First-principles data

BiGaO3(001)/La2Si2O7(011) heterostructure / r²SCAN+rVV10 with HSE06 band edges / valence-band offset (film minus the substrate) 0.0590 eV / conduction-band offset (film minus the substrate) -3.95 eV
GaSe(0001) (P63/mmc)/SrTiO3(100) interface / r²SCAN+rVV10 / ideal work of separation (W_sep) 0.330 J m-2 / shortest distance across the interface 3.14 angstrom / interface dipole potential -0.146 eV
MgGeAs2(100)/AlP(110) heterostructure / r²SCAN+rVV10 with HSE06 band edges / valence-band offset (film minus the substrate) 0.544 eV / conduction-band offset (film minus the substrate) -0.209 eV
ScSi(001)/MoB2(10-14) interface, lattice match 4 / r²SCAN+rVV10 / ideal work of separation (W_sep) 2.52 J m-2 / shortest distance across the interface 2.05 angstrom / contact potential V_c -1.14 eV